V (Im-3m), under [111] uniaxial tensile stress by r2SCAN (remark: not checked against measurements; approximate; only a few wavevectors were tested) → Cauchy stress at the first lattice instability (elastic type) 28.1 GPa, tensile ε_eng at instability onset 27.2 %
first intermediate in the aqueous cleavage of the Si-O bond of SiF3-OTi(OH)3 (a cluster model of a silicate of Ti) by H3PO4, 3 further explicit waters, etchant at 1 mol/L, associative path; at this point: adduct by ωB97M-V/SMD//B3LYP-D4 → bond order (Wiberg) of the Si–O linkage to the departing fragment 0.69, charge of the central Si in Knizia's intrinsic atomic orbital scheme 2.02 e, IAO charge on the leaving O -0.81 e
interstitial hydrogen near the interface between GeO2 and Ge(111), 1.2 Å into the amorphous GeO2 from interface 1, bonded to 1 O at charge +1, bonded to 1 O at charge -1, Fermi level at the VBM of Ge, against H2 molecules by HISS (remark: one site in one model; the H stays a proton, with its electrons on the stack's own atoms; not checked against measurements) → ΔH_f (q = 0) 0.55 eV, ΔH_f (q = -1) 1.29 eV
clean Si(001)-(2×1) surface, band of the Si-C stretch of CH3 bonded to Si (one mode per cell) at the reacting site after the step SiH3CH3(g) → SiH2CH3* + H* (at the two atoms of one dimer (bare Si and bare Ge)), 2.4 nm² per periodic cell by rev-vdW-DF2 (remark: the product may have lower forms) → average bond length for the stretching mode 1.881 Å
a 2-atom Al cluster on bare TiC(100), lowest form found, unreacted with the surface by PBEsol (remark: the same calculation in r2SCAN+rVV10 missed its lab check) → energy gain per atom on clustering of isolated adatoms (positive if clustering is favourable) 0.23 eV, single-atom removal energy, referenced to an isolated adatom on the surface 0.46 eV, formation energy per atom relative to the bulk metal 0.67 eV, energy released per atom on forming the adsorbed cluster from free gas-phase atoms (positive if exothermic) 3.14 eV
initially bare Si-Co-Si-trilayer-terminated CoSi2(111) after adsorption of 8.2 I per nm², reaction I(g) → I(surface), 1.10 nm² slab cell by r²SCAN+rVV10 (remark: not checked against measurements) → avg. reaction energy, zero to current coverage -2.49 eV
hydroxylated monoclinic ZrO2(001), with 7.5 bridging OH per nm², after replacing 0.9 OH per nm² by Cl, 1.07 nm² cell by r²SCAN+rVV10 → vacuum level offset between the modified and unmodified surfaces (modified minus unmodified), referenced to the bulk-like region of the slab 0.33 eV
RuTi (Pm-3m), Sn on Ti's site by r2SCAN (remark: not checked against measurements) → defect formation energy of dissolved Sn, chemical potentials fixed by bulk Sn and bulk Ti 0.88 eV
Sb atom dissolved interstitially in amorphous Ru37Ta37N26, seeded in the largest open-volume sites and relaxed, site-averaged by r2SCAN (remark: a learned potential made the glass) → q_Bader(Sb) at the lowest-barrier saddle point -0.03 e, Bader volume of Sb at the transition state of the easiest hop 20.8 Å^3, magnetic moment of Sb at the saddle point of the lowest-barrier hop 0 μB, closest-atom distance from Sb at the transition state of the lowest-barrier diffusion hop 2.40 Å
indium gallium oxide (amorphous, 1 In per 1 Ga), O atom (bonded to 3 In at 2.07 to 2.11 Å), defect-free quenched configuration #7 by r²SCAN with semicore states (remark: such values missed their lab check; a learned potential made the glass) → C_Q(¹⁷O) 4.19 MHz
Ni (Fm-3m), [011]-oriented step edge on the (100) face, no reconstruction, monolayer-high, from the (3 -1 1) vicinal surface with 3.7 Å wide terraces by PBEsol (remark: such dipoles came out smaller than the few measured ones) → step-edge dipole p_step per unit cell along the step (positive if the work function drops) 0.065 D
bare θ-TaN(0001), ending in Ta, surface Ta atom (bonded to 3 N, and to 2 O and Cl of the adsorbate; level with the adsorbate-free surface's top heavy atom) beside reacted MoO2Cl2 (split into ClMo (on Ta), 2 × O (on Ta) and Cl (on Ta)), coverage 1.12 per nm² by RPBE ΔSCF on r²SCAN+rVV10 geometries (remark: its lab check passed, but had no case like this; the surface is metastable, as it has a lower form; its calibration, in a metal, may not carry over; other products may be lower) → binding energy of the Ta 4f7/2 photoemission line (zero at the Fermi level, calibrated using one measured line) 23.38 eV
diffusion of the pair of substitutional Cu and a vacancy on Si sites in bulk fluorite NiSi2 by RPBE (remark: not checked against measurements) → migration barrier E_m 1.33 eV
hydroxylated α-Al2O3(0001), with 15.3 bridging OH per nm², ordered monolayer of the silanetriol C6H7F9O3Si (O-H* + R-Si(OH)3 → O-Si(OH)2R* + H2O, R = 1H,1H,2H,2H-perfluorohexyl), 3.41 molecules per nm², 2 per cell by optB88-vdW on rev-vdW-DF2 geometries (remark: not checked against measurements; the silanes aren't cross-linked) → ΔE_rxn per molecule (vs uncoated surface + gas, negative if favourable) -1.17 eV
adsorbate-free Cu (111) facet, surface Cu atom (bonded to 9 Cu, and to Zn of the adsorbate; 0.1 Å above the adsorbate-free surface's top heavy atom; one of 2 alike) beside intact adsorbed ZnEt2, adsorbed at an areal density of 0.67/nm² by PBEsol ΔSCF on r²SCAN+rVV10 geometries (remark: its lab check passed, but had no case like this; at best metastable, as a reacted form is lower) → binding energy of the Cu 2p3/2 photoemission line (zero at the Fermi level, calibrated using one measured line) 932.68 eV, binding energy offset of the copper 2p3/2 photoemission peak from the substrate's own peak -0.13 eV
aqueous [WO(C2HO4)(C2O4)2(H2O)]⁻, pentagonal bipyramidal, singlet, ligand bound by 5 carboxyl O, protonated at carboxyl O; ligand, in any protonation state: oxalate by ωB97M-V/SMD//B3LYP-D4 with 12 explicit outer waters → sum of IAO charges on the outer-shell water molecules 0.16 e
acid dissociation [Pb(C2HO4)(H2O)2]⁺ ⇌ [Pb(C2O4)(H2O)2] + H⁺ in water, ligand, in any protonation state: oxalate by LC-ωPBE-D3(BJ)/SMD//B3LYP-D4 with no outer waters and a literature proton hydration energy (remark: the same calculation in ωB97M-V/SMD missed its lab check; the method's mean absolute error on like measurements is 4.1 log units) → −log K_a at 25 °C 0.3
indium gallium oxide (amorphous, 2 In per 1 Ga), In atom (bonded to 6 O; 3.02 Å from the defect) at an O vacancy (charge 0; the missing O was bonded to 1 In and 2 Ga; nearest metals Ga at 1.5 Å, In at 2.1 Å, Ga at 2.1 Å, In at 3.0 Å and In at 3.5 Å) by r2SCAN (remark: not checked against measurements; a learned potential made the glass; with the core hole its sign may differ) → initial-state In 1s core-level shift (CLS) from the mean In binding energy in the defect-free film 0.07 eV, initial-state In 1s core-level binding energy shift relative to the same atom in the defect-free structure 0.10 eV
bare Ru(0001), band of the symmetric N-H stretch of NH2 bonded to N and Ru (one mode per cell) at the reacting site after the step N2H4 → NHNH2* + H* (N2H4 dissociates at a bond to H), 1.0 nm² cell by PBEsol (remark: not checked against measurements; the product may have lower forms) → I_IR per cell (E ⊥ surface) 0.8 km/mol
reaction W((CH3)3CN)2(N(CH3)2)2(g) + 12 H2O(g) → W(s) + 12 CO(g) + 27 H2(g) + 2 N2(g) by r²SCAN+rVV10//rev-vdW-DF2 (remark: this method missed its lab check, putting depositions too far uphill) → ΔE_el for the reaction 29.22 eV, Δ_rG at 200 °C, p_i = 1 bar for every gas 5.97 eV, Δ_rG at 300 °C, p_i = 1 bar for every gas 2.35 eV, Δ_rG at 400 °C, p_i = 1 bar for every gas -1.32 eV
OH-terminated α-cristobalite SiO2(101) with 4.9 single Si-OH groups per nm², gain peak (mostly the Si-H stretch of SiH2 bonded to N and O) in the infrared difference spectrum (after less before, reacting groups only, field normal to the surface, 20 cm-1 line width) of the step O-SiMe3* + SiH2(NEt2)2 → O-SiH2(NEt2)* + SiMe3(NEt2) (earlier: SiMe3(NMe2) binds at O-H and loses NMe2 as HNMe2), 1.6 nm² per periodic cell by r²SCAN+rVV10 (remark: such values missed their lab check in r2SCAN+rVV10; the product may have lower forms) → harmonic normal-mode frequency 2214 cm⁻¹
O vacancy in low-density a-InGaZnO4 (density 5.24 g/cm³), simulation cell of 168 atoms, sample ID 1 by DD-PBE0 + transition-state theory with r²SCAN prefactors (remark: a learned potential made the glass; not checked against measurements; corrected for the glass's own relaxation) → base-10 logarithm of the diffusivity prefactor D_0 in cm²/s in the +2 charge state, 100–400 °C -1.8
C (Fd-3m), Zn_C center, spin magnetic moments of 3 and 2 μB in charge states +1 and 0, respectively by HSE06 (remark: the spin is unsure; such energies were too low in their lab check) → vertical emission energy for radiative capture of an electron by the defect in charge state +1 4.15 eV, vertical absorption energy for exciting an electron from the defect at charge 0 to the conduction band 4.51 eV, vertical emission energy for radiative hole capture at charge state 0 0.78 eV, vertical optical ionization energy, hole to the valence band, initial charge state +1 1.15 eV
cubic Y2O3 (Ia-3), interstitial Mn by DD-RSH-CAM (remark: a lower state may be missing; this method missed its lab check) → most positive stable charge 4 e
amorphous In-Zn oxide (In:Zn = 1:1), O atom (bonded to 2 In and 1 Zn; to 2 In and 2 Zn without the defect; 1.78 Å from the defect) at an O vacancy (charge +2; the missing O was bonded to 1 In and 2 Zn; nearest metals Zn at 2.0 Å, In at 2.1 Å, Zn at 2.4 Å, Zn at 3.4 Å and Zn at 3.4 Å) by LAK on r²SCAN geometries (remark: such values missed their lab check; a learned potential made the glass; includes a lasting rearrangement of the glass) → C_Q(¹⁷O) 3.85 MHz
gaseous Mo(CO)3(PMe3), name: tricarbonyl(trimethylphosphine)molybdenum by binary-encounter-Bethe (BEB) theory on G0W0 levels//ωB97X-D3(BJ) (remark: not checked against measurements) → total ionisation cross section σ_ion for 50 eV electrons 28.4 Å², total ionisation cross section σ_ion for 70 eV electrons 30.0 Å², total ionisation cross section σ_ion for 100 eV electrons 29.3 Å², total ionisation cross section σ_ion for 200 eV electrons 23.4 Å², total ionisation cross section σ_ion for 500 eV electrons 13.9 Å², total ionisation cross section σ_ion for 1000 eV electrons 8.43 Å²
elimination of one CH3CH(CH2)CH3 ligand from surface-bound Al(CH3CH(CH2)CH3)2(ethylcyclopentadienyl), leaving Al(CH3CH(CH2)CH3)(ethylcyclopentadienyl)* and CH3CH(CH2)CH3* on the Al/Co-terminated (110) face of CoAl by harmonic transition-state theory on RPBE//rev-vdW-DF2 (remark: the program warned about an electronic state; an adsorbate's ring lies on the surface, and has nearly left its metal) → log10 of the forward rate constant in s⁻¹ at 200 °C 9.5, log10 of the forward rate constant in s⁻¹ at 300 °C 10.0, log10 of the forward rate constant in s⁻¹ at 400 °C 10.4, log₁₀(k_−1/s⁻¹), reverse step, per site with θ = 1 for each reacting adsorbate, T = 300 °C 3.1
gallium zinc oxide (amorphous, 1 Ga per 1 Zn), Zn atom (bonded to 4 O at 1.89 to 2.04 Å), defect-free quenched configuration #4 by r²SCAN with semicore states (remark: such values missed their lab check; a learned potential made the glass) → ⁶⁷Zn NMR quadrupolar coupling parameter C_Q 13.2 MHz
WN (Pm-3m), Ar_i center, kick-out configuration with Ar on the N site, P_Ar = 1 bar, in the absence of compound formation by r²SCAN+rVV10 on rescaled r²SCAN geometries (remark: not checked against measurements; the lowest interstitial has a host atom off its site, which may take a high barrier to reach; in the undisturbed crystal it would dissolve less, bind to vacancies much more strongly and perhaps move faster; the small cell strains the interstitial, raising its energy) → log10 of the equilibrium concentration of dissolved Ar in atoms per host atom at 100 °C -128.4, log10 of the equilibrium concentration of dissolved Ar in atoms per host atom at 400 °C -73.9, log10 of the equilibrium concentration of dissolved Ar in atoms per host atom at 800 °C -48.6
bare Co(0001), N atom (bonded to 2 C and Si; one of 3 alike) of intact adsorbed SiH(NMe2)3, coverage 1.19 per nm² by r²SCAN ΔSCF on r²SCAN+rVV10 geometries (remark: not checked against measurements; at best metastable, as a reacted form is lower; the hole is probably overscreened in this small cell) → ΔBE(N 1s) vs. N bonded to 2 C and Si in SiH(NMe2)3(g) (adsorbate-free surface work function added) 0.17 eV, final-state (screening) part of the N 1s shift (relative to N bonded to 2 C and Si in gaseous SiH(NMe2)3, after adding the adsorbate-free surface's work function) -1.69 eV
rock-salt ZnO with 8.33% Al substitution and 4.17% compensating cation vacancies (both per cation site), no applied stress, one SQS realization with cell contents Zn42Al4O48 by r²SCAN+rVV10 (remark: this method missed its lab check) → total energy relative to the wurtzite structure 99.8 meV per formula unit
SiH3N(C(CH3)(NCH(CH3)2))(CH(CH3)2)* → SiH2N(C(CH3)(NCH(CH3)2))(CH(CH3)2)* + H* on the Ni/Si-terminated NiSi(111) surface by rev-vdW-DF2 (remark: this method missed its lab check; a lower, chelated state may have been missed) → intrinsic activation energy of the surface step, from the adsorbed reactant 0.21 eV